Calculations on bis(ethylcyclopentadienyl)ruthenium adsorbed on a full inhibitor layer of phenol (bound by phenol + OH* → C6H5O* + H2O; 4.1 per nm²) on amorphous SiO2 with 4.1 OH per nm² (1.45 nm² cell) with transition-state theory on optB88-vdW//r2SCAN+rVV10 (remark: not checked against measurements; one patch of a glass that a learned potential made; the slab has a lower form; with estimated vibrations) yield an activation energy for molecular desorption from the Arrhenius equation at 250 °C of 1.05 eV, a log10 of the first-order rate constant for molecular desorption in s⁻¹ at 150 °C of 5.7, a log10 of the first-order rate constant for molecular desorption in s⁻¹ at 250 °C of 8.2 and a log10 of the first-order rate constant for molecular desorption in s⁻¹ at 350 °C of 9.8. Calculations on the reaction RuH(dmpd)* + H2 → RuH2* + Hdmpd on Si(100)-(2×1), with one H on each dimer atom, carrying the product of Si-H* + Ru(dmpd)2 → Si-Ru(dmpd)* + Hdmpd (with further changes of bonds) (1.18 nm² cell, gas at 10 Pa) with transition-state theory on optB88-vdW//r2SCAN+rVV10 (remark: not checked against measurements; other bonds change too; the precursor's own reaction is doubtful) yield an Ea,des of the gaseous product at 250 °C (Arrhenius) of 1.70 eV and a 250 °C desorption rate constant of the gaseous product, as log10(k/s⁻¹) of 3.5. Calculations on the reaction [CH3O3S]* + Ru(EtCp)2 → EtCp* + [CH3O3S]Ru(EtCp)* (Ru(EtCp)2 = bis(ethylcyclopentadienyl)ruthenium) at a full inhibitor layer of methanesulfonic acid (bound by MeSO3H → CH3SO3* + ½ H2; 5.6 per nm²), less one molecule per cell, on pristine TiN(100) (supercell area of 1.78 nm²) with rev-vdW-DF2//r2SCAN+rVV10 (remark: not checked against measurements; a lower path may exist; from a constrained structure, not a true saddle) yield an ETS − E(separated reactants) of 6.74 eV and an activation barrier relative to the adsorbed state of 7.46 eV. With r2SCAN+rVV10, we obtain for the reaction [C4H11O3Si]* + Ru(tmm)(CO)3 → [C4H11O3Si]Ru(tmm)(CO)2* + CO (Ru(tmm)(CO)3 = tricarbonyl(trimethylenemethane)ruthenium) at a full inhibitor layer of butyltrihydroxysilane (bound by Si(nBu)(OH)3 → SiC4H11O3* + ½ H2; 5.4 per nm²) on clean (111) facet of Cu (supercell area of 1.48 nm²) (remark: not checked against measurements; from a constrained structure, not a true saddle; the reference layer relaxed to a lower form) an ETS − E(separated reactants) of 6.06 eV and an activation barrier relative to the adsorbed state of 6.43 eV. With rev-vdW-DF2//r2SCAN+rVV10, we obtain for the reaction Hf(NMe2)4 → C8H23HfN4* + H* (by C-H scission; Hf(NMe2)4 = tetrakis(dimethylamido)hafnium) on clean (111) facet of Ir (supercell area of 1.02 nm²) (remark: not checked against measurements) an energy change from isolated reactants to adsorbed products, surface annealed of -3.58 eV. Calculations on the reaction [C4H12NSi]* + Ru(EtCp)2 → EtCp* + [C4H12NSi]Ru(EtCp)* (Ru(EtCp)2 = bis(ethylcyclopentadienyl)ruthenium) at a full inhibitor layer of bis(dimethylamino)dimethylsilane (bound by SiMe2(NMe2)2 + H* → SiC4H12N* + C2H7N; 1.9 per nm²), less one molecule per cell, on Ru(0001) surface covered by disordered RuO2 with 3.8 OH/nm² (Ru native-oxide model) (supercell area of 1.57 nm²) with optB88-vdW//r2SCAN+rVV10 (remark: not checked against measurements; a structure isn't fully relaxed; from a constrained structure, not a true saddle; its electronic state is in doubt; one patch of a glass that a learned potential made) yield an ETS − E(separated reactants) of 3.83 eV and an activation barrier relative to the adsorbed state of 5.02 eV. Calculations on the reaction O-H* + HfCp(NMe2)3 → O-Hf(NMe2)3* + CpH (HfCp(NMe2)3 = (cyclopentadienyl)tris(dimethylamido)hafnium) on amorphous InGaZnO4 film surface with an areal OH density of 6.9/nm² (supercell area 1.16 nm², p_gas = 10 Pa) with transition-state theory on r2SCAN+rVV10 (remark: this method missed its lab check on sticking probabilities; a higher saddle may lie on the way; crowded by its periodic images; one patch of a glass that a learned potential made; the slab has a lower form) yield a base-10 logarithm of the per-site net rate in s⁻¹ at 150 °C, assuming no competing reactions of 3.9, a base-10 logarithm of the per-site net rate in s⁻¹ at 250 °C, assuming no competing reactions of 4.1, a base-10 logarithm of the per-site net rate in s⁻¹ at 350 °C, assuming no competing reactions of 4.0 and a base-10 logarithm of the per-site net rate in s⁻¹ at 450 °C, assuming no competing reactions of 4.0. Calculations on H2 adsorbed on β-Si3N4(0001) with 6.0 OH and 6.0 NH per nm², carrying the product of O-H* + Ru(cymene)(chd) → O-Ru(cymene)(chd·H)* (1.50 nm² cell) with transition-state theory on HSE06-D3(BJ)//r2SCAN+rVV10 (remark: not checked against measurements; the slab has a lower form) yield a log10 of the first-order rate constant for molecular desorption in s⁻¹ at 150 °C of 12.9, a log10 of the first-order rate constant for molecular desorption in s⁻¹ at 250 °C of 13.0, a log10 of the first-order rate constant for molecular desorption in s⁻¹ at 350 °C of 13.0 and a log10 of the first-order rate constant for molecular desorption in s⁻¹ at 450 °C of 13.0. With rev-vdW-DF2//r2SCAN+rVV10, we obtain for (1,3-cyclohexadiene)(methylcyclopentadienyl)iridium adsorbed on clean (0001) facet of Ru (supercell area of 1.01 nm²) (remark: this method missed its lab check on desorption; crowded by its periodic images; the adsorbed molecule has a nearly broken bond) a molecular ΔE_ads (negative for binding) of -3.16 eV. Calculations on the reaction Ru(tmm)(CO)3 → Ru(tmm)(CO)2* + CO (Ru(tmm)(CO)3 = tricarbonyl(trimethylenemethane)ruthenium) on H-terminated 4H-SiC(0001) (one H per surface Si atom) (supercell area of 0.98 nm²) with HSE06-D3(BJ)//r2SCAN+rVV10 (remark: r2SCAN+rVV10 missed its lab check on barriers; on the hexagonally stacked one of this polytype's two terraces) yield an activation barrier relative to the adsorbed state of 1.90 eV and an ETS − E(separated reactants) of 1.45 eV. With transition-state theory on rev-vdW-DF2//r2SCAN+rVV10, we obtain for the reaction MoCl5 → MoCl4* + Cl* at a full inhibitor layer of (dimethylamino)dimethyl(3,3,3-trifluoropropyl)silane (bound by SiMe2(C2H4CF3)(NMe2) → SiC7H15NF3* + ½ H2; 2.0 per nm²), less one molecule per cell, on clean (110) facet of Mo (supercell area 1.54 nm², p_gas = 10 Pa) (remark: not checked against measurements; an upper limit; its electronic state is in doubt; other bonds change too; with estimated vibrations) a base-10 logarithm of the per-site net rate in s⁻¹ at 250 °C, assuming no competing reactions of 4.1, a base-10 logarithm of the per-site net rate in s⁻¹ at 400 °C, assuming no competing reactions of 4.1 and a base-10 logarithm of the per-site net rate in s⁻¹ at 550 °C, assuming no competing reactions of 4.0. Calculations on H2O adsorbed on a full inhibitor layer of 2,2,6,6-tetramethyl-3,5-heptanedione (enol) (bound by Hthd + OH* → C11H19O2* + H2O; 1.7 per nm²) on amorphous HfO2 film surface with an areal OH density of 6.7/nm² (supercell area of 1.19 nm²) with r2SCAN+rVV10 (remark: one patch of a glass that a learned potential made) yield a Δμz of the cell on adsorption, with z along the outward normal and positive meaning positive end outward of -0.07 e Å, a zero-point correction to the adsorption energy, ΔE_ZPE of 0.12 eV and a harmonic ΔS of adsorption at 250 °C and 1 bar of -160 J/(mol K). Calculations on an inhibitor layer of ethanol (bound by EtOH → C2H5O* + ½ H2) on bare cubic TaN(100), distorted (supercell area of 1.54 nm²) with optB88-vdW//r2SCAN+rVV10 (remark: r2SCAN+rVV10 missed its lab check on layers' densities and losses; its electronic state is in doubt) yield a coverage at saturation, defined by site exhaustion or by further molecules gaining over 0.9 eV less than the first of 7.8 molecules per nm². Calculations on the reaction Ru(EtCp)* + H2 → RuH(EtCp)* + H* (with that H on an atom that held the fragment) on Cu2O(100) with 5.6 bridging OH per nm² (a model of copper's native oxide), carrying the product of O-H* + Ru(EtCp)(dmpd) → O-Ru(EtCp)* + Hdmpd (supercell area 1.43 nm², p_gas = 10 Pa) with transition-state theory on rev-vdW-DF2//r2SCAN+rVV10 (remark: not checked against measurements; the precursor's own reaction is doubtful) yield an Ea(from adsorbed state, 250 °C) in the Arrhenius rate law of 0.97 eV, a log10[k(250 °C)/s⁻¹] for the adsorbed precursor state reacting of 1.6, a common logarithm of the rate coefficient for the reverse process (per second) at 250 °C of 4.9 and a log10(forward TOF / s⁻¹) at 250 °C, without the back reaction of -6.3. With r2SCAN+rVV10, we obtain for the reaction HfCl4 → HfCl3* + Cl* at a full inhibitor layer of butanethiol (bound by BuSH → C4H9S* + ½ H2; 6.5 per nm²), less one molecule per cell, on pristine NiAl(110) (supercell area of 0.92 nm²) (remark: the reference layer relaxed to a lower form) a TS bond length of the reacting Hf–Cl pair of 3.43 Å, a TS bond length of the reacting Hf–Al pair of 3.30 Å and a TS bond length of the reacting Cl–Al pair of 2.19 Å. Calculations on the reaction O-H* + MoCl5 → O-MoCl4* + HCl at a full inhibitor layer of acetic acid (bound by AcOH + OH* → C2H3O2* + H2O; 3.4 per nm²), less one molecule per cell, on native oxide of tungsten, modeled as amorphous WO3 with 4.1 OH per nm² (supercell area 1.46 nm², p_gas = 10 Pa) with transition-state theory on rev-vdW-DF2//r2SCAN+rVV10 (remark: not checked against measurements; a product has no bond to the surface, and might desorb; an unconfirmed saddle; may be too low, as electrons probably enter the slab's coarsely sampled conduction band; one patch of a glass that a learned potential made; with estimated vibrations) yield a base-10 logarithm of the per-site net rate in s⁻¹ at 250 °C, assuming no competing reactions of -5.5, a base-10 logarithm of the per-site net rate in s⁻¹ at 400 °C, assuming no competing reactions of -4.4 and a base-10 logarithm of the per-site net rate in s⁻¹ at 550 °C, assuming no competing reactions of -3.7. Calculations on the reaction O-H* + SiMe3(NMe2) → O-SiMe3* + HNMe2 (SiMe3(NMe2) = (dimethylamino)trimethylsilane) on amorphous Al2O3 with 7.2 OH per nm² (1.11 nm² cell, gas at 10 Pa) with transition-state theory on optB88-vdW//r2SCAN+rVV10 (remark: not checked against measurements; one patch of a glass that a learned potential made; the slab has a lower form) yield an Ea,des of the gaseous product at 250 °C (Arrhenius) of 0.82 eV and a 250 °C desorption rate constant of the gaseous product, as log10(k/s⁻¹) of 9.4. Calculations on the reaction Ru(tmm)(CO)3 → Ru(tmm)(CO)2* + CO (Ru(tmm)(CO)3 = tricarbonyl(trimethylenemethane)ruthenium) at a full inhibitor layer of aniline (bound by aniline + OH* → C6H6N* + H2O; 3.6 per nm²) on wurtzite CoO(0001) with 5.7 bridging OH per nm² (a model of cobalt's native oxide) (1.40 nm² cell) with optB88-vdW//r2SCAN+rVV10 (remark: not checked against measurements; this method nearly closes the oxide's gap) yield an adsorbed-product state energy with respect to the isolated reactants of 1.45 eV and a reaction energy from the separated reactants to the separated products of 1.48 eV. With r2SCAN+rVV10, we obtain for the reaction Si2H6 → SiH2(SiH3)* + H* on Ge(100)-(2×1):H with one H per dimer atom (supercell area of 1.28 nm²) (remark: this method missed its lab check on barriers) an activation barrier relative to the adsorbed state of 1.95 eV and an ETS − E(separated reactants) of 1.58 eV. With transition-state theory on rev-vdW-DF2//r2SCAN+rVV10, we obtain for H2 adsorbed on hydroxylated monoclinic ZrO2(-111), with 4.5 bridging OH per nm², carrying the product of O-H* + Ru(EtCp)(NC4H4) → O-Ru(EtCp)* + pyrrole (1.33 nm² cell, gas at 10 Pa) (remark: not checked against measurements; the precursor's own reaction is doubtful) a log10 of the fractional coverage of physisorbed or chemisorbed intact molecules in equilibrium with the gas at 250 °C, not counting reactions of -8.2. Calculations on the reaction HfCp2Cl2 → Hf(C5H5)2Cl* + Cl* (HfCp2Cl2 = dichlorobis(cyclopentadienyl)hafnium) on clean (0001) facet of Co (supercell area of 0.84 nm²) with rev-vdW-DF2//r2SCAN+rVV10 (remark: r2SCAN+rVV10 missed its lab check on barriers; a higher saddle may lie on the way; crowded by its periodic images; the adsorbed molecule has a nearly broken bond) yield an activation barrier relative to the adsorbed state of 0.12 eV. Calculations on the reaction Ru(tmm)(CO)3 → Ru(tmm)(CO)2* + CO* (Ru(tmm)(CO)3 = tricarbonyl(trimethylenemethane)ruthenium) on pristine TiC(100) (supercell area 1.21 nm², p_gas = 10 Pa) with transition-state theory on r2SCAN+rVV10 (remark: this method missed its lab check on sticking probabilities; a lower, reacted state exists; the product can fall back, so it assumes a further step that takes 1 s) yield a base-10 logarithm of the per-site net rate in s⁻¹ at 150 °C, assuming no competing reactions of -4.4, a base-10 logarithm of the per-site net rate in s⁻¹ at 250 °C, assuming no competing reactions of -3.9, a base-10 logarithm of the per-site net rate in s⁻¹ at 350 °C, assuming no competing reactions of -5.7 and a base-10 logarithm of the per-site net rate in s⁻¹ at 450 °C, assuming no competing reactions of -7.2.